With DFT (PBEsol), we obtain for a zinc-on-gold substitution (ZnAu) in AuNiPd$_{2}$ (P4/mmm) (1 in 8) a substitution energy of -0.87 eV.